Computed values

[ωB97M-V//ωB97X-D3(BJ)] gaseous RuCpH, name: (cyclopentadienyl)hydridoruthenium: energy change on structural relaxation of the cation after vertical ionization = -0.32 eV
[ωB97M-V//ωB97X-D3(BJ)] gaseous GaMe, name: methylgallium: energy change on structural relaxation of the cation after vertical ionization = -0.13 eV